1. intermetallic Sc5Ru3 (P4/mmm, tetragonal): DFT (r2SCAN) density 5.80 g/cm³, energy above competing phases 1 meV/atom, cohesive energy 5.42 eV/atom, states at Fermi level 0.47 per eV per atom
2. intermetallic Ti2NbTc3 (Cmmm, orthorhombic): DFT (r2SCAN) shear modulus 95 GPa, Young's modulus 249 GPa